PET-OMat-S (machine-learned potential) gives Au3TeSe3Br (space group R3m) a second-order elastic constant C44 of 3.38 GPa and a Poisson's ratio νH in the Hill approximation of 0.285.